{"compound": "interstitial K impurity in a-Si:H with hydrogen concentration of 10 at.%", "system": "charge +1, mean over cells", "method": "r²SCAN", "remark": "a learned potential made the glass; a saddle is unconfirmed", "transition-state strain energy of the glass matrix for migration [eV]": 2.02}
{"compound": "an extra Mo atom in amorphous Zr2Al2O7", "system": "charge +3, mean over cells", "method": "r²SCAN", "remark": "a learned potential made the glass", "elastic strain energy of the glass network at the start of migration [eV]": 5.38}